First-principles data

With hybrid DFT (HSE06), we obtain for a Ga monovacancy paired with Ga-site Fe (V_Ga–Fe_Ga) in hexagonal gallium nitride (charge -3, spin 5/2, about C1 symmetry, nucleus: Ga with 4 N at 1.92 to 1.96 Å, 3.2 Å from the atom with the most spin, the higher in isotropic coupling's size of 2 such) a ⁶⁹Ga quadrupolar coupling constant C_Q of -9.31 MHz, a quadrupolar asymmetry parameter η_Q of 0.38, a spin-up minus spin-down electron count in the atom's Voronoi cell of 0.009 electrons, a s-orbital spin population in the atom's PAW sphere of 0.002 electrons, a spin-up minus spin-down p occupation in the atom's PAW sphere of 0.004 electrons and a N_d↑ − N_d↓ in the atom's PAW sphere of 0.003 electrons.